First-principles data

C20H20CoN6O10 in P-1 / r2SCAN+rVV10 / saturation magnetic polarisation Js 0.066 T
Rh3Pt2B2 in C2/m / r²SCAN / saturation magnetic polarisation Js 0.064 T / spin polarization at EF -11 %
trigonal CeGdSi2Br2 in P3m1 / r2SCAN+rVV10 / saturation magnetic polarisation Js 0.45 T / spin polarization at EF -17 %
trigonal CrTeSe in P3m1 / r2SCAN+rVV10 / saturation magnetic polarisation Js 0.41 T / spin polarization at EF 37 %
rhombohedral Co3Sn2 in R-3m / r²SCAN / saturation magnetic polarisation Js 0.68 T / spin polarization at EF -25 %
tetragonal Fe2NiAu in P4/mmm / r²SCAN / saturation magnetic polarisation Js 1.52 T / spin polarization at EF -44 %
monoclinic NiCo2SiO4 in Cm / r2SCAN+U / saturation magnetic polarisation Js 0.77 T
orthorhombic HfCrB4 in Pbam / r²SCAN / saturation magnetic polarisation Js 0.27 T / spin polarization at EF 24 %